Calculated properties

formula & symmetry & functional & remark & result \\
\hline
P21/c MoO2(010) on R-3m Bi2Se3(0001) & - & r2SCAN+rVV10 with HSE06 band edges & this method failed a lab check: a barrier's change between two metals on one substrate & p-SBH 0.105 eV \\
bilayer with MoTeSe on top of Mo$_{x}$W$_{1-x}$Se$_{2}$ (x = 0.25) & - & r2SCAN+rVV10 with HSE06 band edges & - & conduction band offset E$_{c}$(top layer) − E$_{c}$(bottom layer) -0.537 eV \\
orthorhombic BaTiO$_{3}$(010) grown on CuBSe$_{2}$(101) & - & r2SCAN+rVV10 with HSE06 band edges & - & valence band offset E$_{v}$(film) − E$_{v}$(substrate) -2.84 eV; conduction band offset E$_{c}$(film) − E$_{c}$(substrate) -1.67 eV \\
Si$_{1-x}$Ge$_{x}$ (x = 0.25)/Si$_{1-x}$Ge$_{x}$ (x = 0.40625) heterostructure, coherently strained to (001)-oriented Si$_{0.65625}$Ge$_{0.34375}$ & - & HSE06 with spin–orbit coupling & - & conduction band offset E$_{c}$(second layer) − E$_{c}$(first layer) 0.141 eV; valence band offset E$_{v}$(first layer) − E$_{v}$(second layer) -0.124 eV; calculated band gap of the first layer 0.967 eV; calculated band gap of the second layer 0.984 eV \\
AlSb(110) grown on Cu$_{2}$O(110), fit 2 & - & r2SCAN+rVV10 with HSE06 band edges & - & valence band offset E$_{v}$(film) − E$_{v}$(substrate) 1.00 eV; conduction band offset E$_{c}$(film) − E$_{c}$(substrate) 0.605 eV \\
TaSe$_{2}$/single-layer WSi$_{2}$N$_{4}$ junction & - & r2SCAN+rVV10 & - & work of separation without relaxation 0.308 J/m²; interlayer distance 3.37 angstrom; WF of the contact 5.61 eV; vacuum level shift on adding the 2D layer -0.437 eV \\
P-4m2 Si3Ge(110) [diamond structure (100)] on Pnma Sr2Sn(001), fit 2 & - & r2SCAN+rVV10 with HSE06 band edges & - & valence band offset E$_{v}$(film) − E$_{v}$(substrate) -0.164 eV; conduction band offset E$_{c}$(film) − E$_{c}$(substrate) 0.134 eV \\
cubic GeTe(100)/PrScO$_{3}$(101) interface, fit 2 & - & r2SCAN+rVV10 & - & work of separation 1.07 J/m²; closest atomic contact across the interface 1.78 angstrom; interfacial dipole 0.731 eV \\
CsBr(110)/hexagonal MoTe$_{2}$(0001) interface, fit 2 & - & r2SCAN+rVV10 & - & work of separation 0.265 J/m²; closest atomic contact across the interface 3.91 angstrom; interfacial dipole -0.402 eV \\
cubic PbTiO$_{3}$(100)/CdTe(110) interface & - & r2SCAN+rVV10 & - & work of separation 0.334 J/m²; closest atomic contact across the interface 2.35 angstrom; interfacial dipole -0.455 eV \\
BeS(110) grown on CdP$_{2}$(010) & - & r2SCAN+rVV10 with HSE06 band edges & - & valence band offset E$_{v}$(film) − E$_{v}$(substrate) -2.23 eV; conduction band offset E$_{c}$(film) − E$_{c}$(substrate) -0.271 eV \\
Fm-3m KBr(110) on Fd-3m Si(110), fit 2 & - & r2SCAN+rVV10 & - & work of separation 0.335 J/m²; closest atomic contact across the interface 2.47 angstrom; interfacial dipole -2.19 eV \\
Al(111) on La$_{3}$TaO$_{7}$(100), fit 3 & - & r2SCAN+rVV10 with HSE06 band edges & this method failed a lab check: a barrier's change between two metals on one substrate & n-SBH 3.09 eV; p-SBH 1.83 eV \\
Fm-3m Ag(100) on Pnma CuSbS2(001) & - & r2SCAN+rVV10 with HSE06 band edges & this method failed a lab check: a barrier's change between two metals on one substrate & n-SBH 0.778 eV; p-SBH 0.862 eV \\
a-Nb$_{0.6}$Ba$_{0.4}$O$_{1.9}$/4H-SiC insulator-semiconductor interface & - & r2SCAN with hybrid band edges & a learned potential made the glass & hole injection barrier 3.06 eV \\
Ge(100) grown on PdS(001) & - & r2SCAN+rVV10 with HSE06 band edges & - & valence band offset E$_{v}$(film) − E$_{v}$(substrate) 1.02 eV; conduction band offset E$_{c}$(film) − E$_{c}$(substrate) 0.805 eV \\
TmTl(111)/Ag$_{2}$SO$_{4}$(001) interface & - & r2SCAN+rVV10 & this method failed a lab check: work of separation & work of separation 3.07 J/m² \\
RbI(100)/ZnO(10$\bar{1}$0) interface & - & r2SCAN+rVV10 & - & work of separation 0.720 J/m²; closest atomic contact across the interface 2.69 angstrom; interfacial dipole -1.43 eV \\
Fe(110)/RuSi(110) interface & - & r2SCAN+rVV10 & this method failed a lab check: work of separation & work of separation 4.52 J/m² \\
fluorite-type AuIn$_{2}$ & - & r2SCAN & - & magnetic moment 0.0 μ_B/atom \\
Fd-3m Ge(110) on P63/mmc InGaO3(11-20) & - & r2SCAN+rVV10 & - & work of separation 1.46 J/m²; closest atomic contact across the interface 1.84 angstrom; interfacial dipole 0.814 eV \\
monolayer PdSe2 on Au(110) & - & r2SCAN+rVV10 with HSE06 band edges & this method failed a lab check: a barrier's change between two contacts, against spectra & n-SBH 0.826 eV; p-SBH 1.42 eV \\
ZrZn$_{2}$Sn & P4$_{2}$/mmc & r2SCAN & - & modulus of rigidity (G) 63 GPa; elastic modulus 156 GPa \\
NdN(100)/BaSrTi$_{2}$O$_{6}$(110) [perovskite (100)] interface & - & r2SCAN+rVV10 & - & work of separation 1.41 J/m²; closest atomic contact across the interface 1.90 angstrom; interfacial dipole -1.87 eV \\